According to rev-vdW-DF2, an ordered monolayer of the thiol C7H8S (R-SH → RS* + ½ H2, R = benzyl) on W(110) (clean surface) (packing density 4.04 molecules/nm², 2 per supercell) (remark: this kind of calculation missed its lab check) has a monolayer thickness d between the uppermost atoms of the uncoated substrate and of the molecules, neglecting H of 6.6 Å. According to rev-vdW-DF2, an ordered monolayer of the thiol C11H24S (R-SH → RS* + H*, R = undecyl, H* on a surface anion) on bare α-Al2O3(0001) (5.11 molecules per nm², 1 per cell) (remark: this kind of calculation missed its lab check) has a monolayer thickness d between the uppermost atoms of the uncoated substrate and of the molecules, neglecting H of 15.1 Å. According to rev-vdW-DF2, an ordered monolayer of the alkyne C6H10 (R-C≡CH → RCC* + ½ H2, R = butyl) on clean TiN(100) surface (packing density 4.48 molecules/nm², 2 per supercell) (remark: this kind of calculation missed its lab check) has a monolayer thickness d between the uppermost atoms of the uncoated substrate and of the molecules, neglecting H of 6.5 Å. According to rev-vdW-DF2, an ordered monolayer of the alkyne C10H18 (R-C≡CH → RCC* + ½ H2, R = octyl) on Cu(100) (clean surface) (packing density 4.51 molecules/nm², 2 per supercell) (remark: this kind of calculation missed its lab check) has a monolayer thickness d between the uppermost atoms of the uncoated substrate and of the molecules, neglecting H of 9.9 Å. According to rev-vdW-DF2, an ordered monolayer of the alkene C14H12 (Si-H* + R-CH=CH2 → Si-CH2CH2R*, R = biphenyl-4-yl) on H-terminated Si(111) (one H per surface Si atom) (packing density 5.21 molecules/nm², 2 per supercell) (remark: this kind of calculation missed its lab check) has a monolayer thickness d between the uppermost atoms of the uncoated substrate and of the molecules, neglecting H of 11.3 Å. At the rev-vdW-DF2 level, an ordered monolayer of the carboxylic acid C7H6O2 (R-COOH → RCOO* + ½ H2, R = phenyl) on Co(0001) (clean surface) (packing density 3.81 molecules/nm², 2 per supercell) (remark: this kind of calculation missed its lab check) shows a monolayer thickness d between the uppermost atoms of the uncoated substrate and of the molecules, neglecting H of 6.8 Å. At the rev-vdW-DF2 level, an ordered monolayer of the phosphonic acid C8H19O3P (R-PO(OH)2 → RPO3* + H2, R = octyl) on bare Ru(0001) (4.54 molecules per nm², 2 per cell) (remark: this kind of calculation missed its lab check) shows a monolayer thickness d between the uppermost atoms of the uncoated substrate and of the molecules, neglecting H of 11.1 Å. According to rev-vdW-DF2, an ordered monolayer of the carboxylic acid C3H6O2 (R-COOH → RCOO* + H*, R = ethyl, H* on a surface anion) on bare (001) surface of the monoclinic polymorph of HfO2 (packing density 3.79 molecules/nm², 1 per supercell) (remark: this kind of calculation missed its lab check; includes a rearrangement of the surface) has a monolayer thickness d between the uppermost atoms of the uncoated substrate and of the molecules, neglecting H of 3.1 Å. According to rev-vdW-DF2, an ordered monolayer of the phosphonic acid C11H25O3P (R-PO(OH)2 → RPO3H* + H*, R = undecyl, H* on a surface anion) on bare (101) surface of anatase TiO2 (packing density 3.45 molecules/nm², 2 per supercell) (remark: this kind of calculation missed its lab check) has a monolayer thickness d between the uppermost atoms of the uncoated substrate and of the molecules, neglecting H of 11.4 Å. According to rev-vdW-DF2, an ordered monolayer of the thiol C10H5F17S (R-SH → RS* + H*, R = 1H,1H,2H,2H-perfluorodecyl, H* on a surface anion) on clean Cu2O(111) surface (packing density 3.23 molecules/nm², 1 per supercell) (remark: this kind of calculation missed its lab check; a non-stoichiometric surface may be more stable; includes a rearrangement of the surface) has a monolayer thickness d between the uppermost atoms of the uncoated substrate and of the molecules, neglecting H of 12.4 Å. At the rev-vdW-DF2 level, an ordered monolayer of the thiol C8H18S (R-SH → RS* + ½ H2, R = octyl) on Au(111) (clean surface) (packing density 4.58 molecules/nm², 1 per supercell) (remark: this kind of calculation missed its lab check; without the metal adatoms that real thiolates bind; without the herringbone reconstruction) shows a monolayer thickness d between the uppermost atoms of the uncoated substrate and of the molecules, neglecting H of 10.4 Å. According to rev-vdW-DF2, an ordered monolayer of the silanetriol C12H25F3O3Si (O-H* + R-Si(OH)3 → O-Si(OH)2R* + H2O, R = 12,12,12-trifluorododecyl) on α-cristobalite SiO2(101) surface with 4.9 single silanol groups per nm² (packing density 4.9 molecules/nm², 2 per supercell) (remark: this kind of calculation missed its lab check; the silanes aren't cross-linked) has a monolayer thickness d between the uppermost atoms of the uncoated substrate and of the molecules, neglecting H of 16.2 Å.